First-principles data

Task: estimate the PBE+D3(BJ) result for a slab cut parallel to the (10-10) plane of AlAs (thickness ≈ 14 Å, Sb substituted for the outermost As).
Answer: ionization potential (IP) 4.42 eV

Q: What does MACE-MPA-0+D3(BJ) (machine-learned potential) give for the (11-20) surface plane of trigonal LiNbO3 (thickness t = 7.8 Å)?
A: The surface energy γ is 1.33 J m⁻².